DFT results

With HSE06, we obtain for the Sn_Si–N_i complex in Si-I (charge 0, spin 1/2, about Cs symmetry, nucleus: Si with 3 Si at 2.34 to 2.37 Å and 1 Sn at 2.64 Å, 5.77 Å from the atom with the most spin) (remark: sensitive to the k-mesh) a spin density integrated over the atom's Voronoi cell of 0.080 electrons, a l = 0 projected spin population in the atom's PAW sphere of 0.011 electrons and a local p-channel spin population (PAW-sphere projection) of 0.028 electrons. Calculations on interstitial B in 4H-SiC (P63mc) (4H polytype, charge +2, spin 1/2, about C3v symmetry, nucleus: Si with 4 C at 1.87 to 2.02 Å, 3.67 Å from the atom with the most spin, mean of 3 alike) with HSE06 yield a spin density integrated over the atom's Voronoi cell of 0.018 electrons, a l = 0 projected spin population in the atom's PAW sphere of 0.003 electrons, a local p-channel spin population (PAW-sphere projection) of 0.006 electrons and an integrated d spin density inside the atomic PAW sphere of 0.002 electrons.